DFT results

| Crystal | Symmetry | Case | experimental value | Method | Theoretical smallest valence-to-conduction band gap at the same k-point [eV] |
|---|---|---|---|---|---|
| Ba2Sc2O5 | P4/mmm | at 9 GPa | - | DD-PBE0 | 3.659 |
| cubic InP | F4̄3m | +1.2% shear strain between [110] and [001] | unstrained InP (cubic, F-43m): band gap = 1.34 eV (293 K) | PBEsol | 0.528 |
| orthorhombic Mg₃ZnO₄ (magnesium zinc oxide) | Pmmm | +2.4% biaxial strain in the (001) plane, other dimensions held | - | r2SCAN | 3.965 |
| Cu2HgZrSe2Te2 | Fmm2 | - | - | Hartree-Fock | 6.905 |
| orthorhombic YSc₄InN₆ (yttrium scandium indium nitride) | Pmmm | - | - | HISS | 2.075 |
| Ga7AlAs7P | R3m | - | - | LDA | 0.473 |
| cubic Li-Sc-Pt-Sn compound LiScPtSn | F4̄3m | +2% biaxial strain in the (001) plane | - | MVS | 1.372 |
| monoclinic CuCdAlS₃ (copper cadmium aluminum sulfide) | Cm | +2% biaxial strain in the (001) plane, other dimensions held | - | revTPSS | 0.655 |